Computed values

LAK gives Ti on Hf's site in a stack of amorphous HfO2 between TiN(001) electrodes with 5.2 more O per nm² (9.6 Å from the electrode's outer plane at interface 2, in the amorphous HfO2, at a site bonded to 7 O, 8.6×10¹³ per cm²) (remark: one site in one model) a charge state q(EF = EF,electrode) of 0.00 e, a defect-to-electrode electron transfer (Bader charge analysis) of -0.04 and a charge state of the Ti atom by Bader charge partitioning of 2.34 e.